First-principles data

When Al2 Be1 O6 Si1 (No. 14) is calculated with r²SCAN+rVV10, the net spin moment is 0.00 μ_B/atom.
When As4 Cs8 Ge12 Li3 Na1 (No. 146) is calculated with HSE06, the net spin moment is 0.00 μ_B/atom.
We ran r²SCAN+U on Fe1 Ge2 O7 Y1 (No. 14) and found that its net spin moment is 0.00 μ_B/atom.
When Be1 N2 W1 (No. 186) is calculated with r²SCAN+rVV10, the net spin moment is 0.00 μ_B/atom.
We ran r2SCAN on CdSe3I2 (P-3) and found that its net spin moment is 0.00 μ_B/atom.
When As1 Ni9 Si2 (No. 65) is calculated with r2SCAN, the net spin moment is 0.00 μ_B/atom.
We ran r2SCAN on ZrMnGe (P4/nmm) and found that its net spin moment is 1.18 μ_B/atom.
When RuSn (P213) is calculated with r²SCANh, the net spin moment is 0.00 μ_B/atom.
We ran r2SCAN on Co17 Ir3 Th4 (No. 189) and found that its net spin moment is 1.13 μ_B/atom.
When O25 V1 W8 (No. 11) is calculated with r2SCAN, the net spin moment is 0.04 μ_B/atom.
When Al2 Au3 Cu1 (No. 99) is calculated with r2SCAN, the net spin moment is 0.00 μ_B/atom.
We ran r2SCAN on Pd4Al3Ge (R3) and found that its net spin moment is 0.00 μ_B/atom.
When O8 S1 Sb2 Te1 (No. 2) is calculated with r2SCAN, the net spin moment is 0.00 μ_B/atom.
When Ca2 Ge1 (No. 189) is calculated with r2SCAN, the net spin moment is 0.00 μ_B/atom.
We ran r²SCAN+rVV10 on Sb1 Sc4 Te3 (No. 139) and found that its net spin moment is 0.00 μ_B/atom.
We ran r2SCAN on Ga4 Li2 Mg5 Te12 (No. 82) and found that its net spin moment is 0.00 μ_B/atom.
When ScW2Mo (P4/nmm) is calculated with r2SCAN, the net spin moment is 0.00 μ_B/atom.
When Be1 O6 Sr2 W1 (No. 225) is calculated with r2SCAN, the net spin moment is 0.00 μ_B/atom.
We ran r2SCAN on Ca1 Mn1 Si1 (No. 129) and found that its net spin moment is 0.00 μ_B/atom.
We ran r2SCAN on Fe1 Pt2 W1 (No. 59) and found that its net spin moment is 0.52 μ_B/atom.
We ran r²SCAN+U on Li2Mg3Ni2AlO8 (P-1) and found that its net spin moment is 0.19 μ_B/atom.
We ran r2SCAN on Fe1 Hf1 Sb1 (No. 216) and found that its net spin moment is 0.33 μ_B/atom.
When SrYS2 (P4/nmm) is calculated with r²SCAN+rVV10, the net spin moment is 0.00 μ_B/atom.
We ran r2SCAN on Ga18Al17Ge2As35 (P1) and found that its net spin moment is 0.00 μ_B/atom.